Computed values

amorphous In-Ga-Zn oxide (In:Ga:Zn = 1:1:4), O atom (bonded to 1 In and 3 Zn; 2.84 Å from the defect) at an O vacancy holding one H (charge -1; as H on metal; the missing O was bonded to 1 In and 3 Zn; nearest metals Ga at 1.5 Å, In at 1.8 Å, Zn at 2.5 Å, Zn at 2.6 Å and Zn at 3.3 Å) by LAK on r2SCAN geometries (remark: such values missed their lab check; a learned potential made the glass; metals trap two of the electrons, and in HSE06 such forms are almost never as stable as charge +1) -> ¹⁷O QCC (C_Q) -1.58 MHz
amorphous InGaZnO4 (cooled at 3 K/ps), O atom (bonded to 1 In and 3 Zn; 2.96 Å from the defect) at an O vacancy (charge 0; the missing O was bonded to 3 In; nearest metals In at 1.9 Å, In at 2.0 Å, In at 2.1 Å, Zn at 2.9 Å and Ga at 3.4 Å) by HSE06 on r2SCAN geometries (remark: such values missed their lab check; a learned potential made the glass) -> ¹⁷O QCC (C_Q) -2.74 MHz
amorphous form of Ga2O3, O atom (bonded to 3 Ga at 1.81 to 1.96 Å), melt-quench model no. 1, without defects by r2SCAN (remark: such values missed their lab check; a learned potential made the glass) -> ¹⁷O QCC (C_Q) 6.06 MHz, η (EFG) 0.25
amorphous In-Ga-Zn oxide (In:Ga:Zn = 3:2:1), O atom (bonded to 1 In, 1 Ga and 1 Zn at 1.79 to 2.05 Å), defect-free, quenched sample 2 by r2SCAN (remark: such values missed their lab check; a learned potential made the glass) -> ¹⁷O QCC (C_Q) 5.34 MHz, η (EFG) 0.51
amorphous indium gallium zinc oxide with an atomic ratio of In:Ga:Zn = 3:1:2, O atom (bonded to 3 In and 1 Zn at 2.00 to 2.24 Å), melt-quench model no. 1, without defects by r2SCAN (remark: such values missed their lab check; a learned potential made the glass) -> ¹⁷O QCC (C_Q) 1.70 MHz, η (EFG) 0.74
amorphous indium gallium zinc oxide with an atomic ratio of In:Ga:Zn = 1:3:6, O atom (bonded to 1 Ga and 2 Zn; 3.05 Å from the defect) at an O vacancy (charge +2; the missing O was bonded to 1 Ga and 2 Zn; nearest metals Zn at 1.9 Å, Ga at 2.4 Å, Zn at 2.5 Å, Ga at 2.8 Å and Zn at 3.6 Å) by r2SCAN (remark: such values missed their lab check; a learned potential made the glass) -> ¹⁷O QCC (C_Q) -5.87 MHz, η (EFG) 0.61
amorphous indium gallium zinc oxide with an atomic ratio of In:Ga:Zn = 2:1:1, O atom (bonded to 2 In and 1 Zn at 1.94 to 2.11 Å), melt-quench model no. 4, without defects by HSE06 on r2SCAN geometries (remark: such values missed their lab check; a learned potential made the glass) -> ¹⁷O QCC (C_Q) -5.71 MHz
amorphous In-Zn oxide (In:Zn = 1:1), O atom (bonded to 2 In and 3 Zn; 3.38 Å from the defect) at an O vacancy (charge 0; the missing O was bonded to 2 In and 1 Zn; nearest metals Zn at 1.7 Å, In at 1.7 Å, In at 2.1 Å, In at 3.2 Å and In at 3.4 Å) by HSE06 on r2SCAN geometries (remark: such values missed their lab check; a learned potential made the glass; the sign means little, as η is near 1) -> ¹⁷O QCC (C_Q) 1.86 MHz
amorphous indium gallium zinc oxide with an atomic ratio of In:Ga:Zn = 2:2:1, O atom (bonded to 3 In and 1 Ga at 1.95 to 2.48 Å), melt-quench model no. 7, without defects by r2SCAN with semicore states (remark: such values missed their lab check; a learned potential made the glass) -> ¹⁷O QCC (C_Q) 3.43 MHz
amorphous indium gallium zinc oxide with an atomic ratio of In:Ga:Zn = 4:2:3, O atom (bonded to 2 Ga and 2 Zn at 1.91 to 2.04 Å), melt-quench model no. 5, without defects by r2SCAN (remark: such values missed their lab check; a learned potential made the glass) -> ¹⁷O QCC (C_Q) -2.29 MHz, η (EFG) 0.40
amorphous indium gallium zinc oxide with an atomic ratio of In:Ga:Zn = 5:1:6, O atom (bonded to 2 In and 1 Ga at 1.86 to 2.21 Å), melt-quench model no. 3, without defects by r2SCAN with semicore states (remark: such values missed their lab check; a learned potential made the glass) -> ¹⁷O QCC (C_Q) 2.79 MHz
amorphous In-Ga-Zn oxide (In:Ga:Zn = 1:1:2), O atom (bonded to 1 In and 3 Zn; 3.07 Å from the defect) at interstitial H (charge -1; as a hydroxyl; nearest metals Zn at 2.3 Å, Zn at 2.4 Å, In at 2.5 Å, Ga at 2.6 Å and Ga at 2.8 Å) by LAK on r2SCAN geometries (remark: such values missed their lab check; a learned potential made the glass; it may ionize in a larger cell; metals trap two of the electrons, and in HSE06 such forms are almost never as stable as charge +1) -> ¹⁷O QCC (C_Q) 1.89 MHz
a-In-Ga-O (cation ratio In:Ga = 3:1), O atom (bonded to 4 In; 3.20 Å from the defect) at interstitial H (charge -1; as H on metal; nearest metals In at 1.8 Å, In at 1.9 Å, Ga at 2.8 Å, Ga at 3.2 Å and In at 3.5 Å) by LAK on r2SCAN geometries (remark: such values missed their lab check; a learned potential made the glass; usually not the lowest form at this charge) -> ¹⁷O QCC (C_Q) 3.01 MHz
amorphous form of In2O3, O atom (bonded to 3 In; 3.26 Å from the defect) at an O vacancy holding two H (charge 0; as two H on metals; the missing O was bonded to 4 In; nearest metals In at 2.0 Å, In at 2.2 Å, In at 2.3 Å, In at 2.6 Å and In at 3.7 Å) by r2SCAN (remark: such values missed their lab check; a learned potential made the glass) -> ¹⁷O QCC (C_Q) 4.68 MHz, η (EFG) 0.54
a-In-Zn-O (cation ratio In:Zn = 1:3), O atom (bonded to 1 In and 3 Zn at 1.91 to 2.08 Å), melt-quench model no. 3, without defects by r2SCAN (remark: such values missed their lab check; a learned potential made the glass; the sign means little, as η is near 1) -> ¹⁷O QCC (C_Q) -1.73 MHz, η (EFG) 0.95
a-In-Ga-O (cation ratio In:Ga = 1:1), O atom (bonded to 1 In and 2 Ga at 1.81 to 2.21 Å), melt-quench model no. 4, without defects by LAK on r2SCAN geometries (remark: such values missed their lab check; a learned potential made the glass) -> ¹⁷O QCC (C_Q) 4.60 MHz